ScMn4Al8 in I4/mmm
functional: r2SCAN
states at the Fermi level per eV per atom of its element (Sc 3d): 0.34
states at the Fermi level per eV per atom of its element (Mn 3d): 0.48
states at the Fermi level per eV per atom of its element (Al 3p): 0.11

K2S2 (potassium disulfide) in No. 194
functional: r²SCAN+rVV10
electron density of states mass: 0.71 m_e
effective density of conduction states at 300 K: 1.5e+19 per cm³
distance to the next conduction band: 0.87 eV
hole mass: 1.7 m_e
hole density of states mass: 2.6 m_e
effective density of valence states at 300 K: 1.1e+20 per cm³